{"formula": "ordered GaTe0.5Se0.5", "sg": "R3m", "case": "atomically thin sheet, 1L nanosheet", "xc": "PBE+D3(BJ)", "remark": "doubtful", "electron affinity [eV]": 4.16}
{"formula": "In2NP", "sg": "P3m1", "case": "(11-20) face, slab thickness = 3.8 Å", "xc": "PBEsol", "electron affinity [eV]": 3.80}
{"formula": "Li2SiO3", "sg": "Cmc2_1", "case": "(110) face, slab thickness = 9.3 Å", "xc": "PBEsol", "electron affinity [eV]": 1.49}
{"formula": "Ge5Si", "sg": "Imm2", "case": "(100) face, 6.0 Å slab, dangling bonds saturated with H", "xc": "PBE", "electron affinity [eV]": 3.25}